DFT results

## reaction Ir(acac)(CO)2* → Ir(CO)2* + acac* on Ir(111) precovered with 1.2 acac per nm², 1.61 nm² cell, acac: acetylacetonate
RPBE//rev-vdW-DF2 results
remark: the saddle has no imaginary mode on a rigid slab; DFT didn't follow the whole path
activation barrier from the adsorbed reactant: 1.49 eV
energy of the transition state relative to the gas-phase reactant: 1.16 eV
energy of the transition state less that on the clean surface, both relative to the gas: 0.66 eV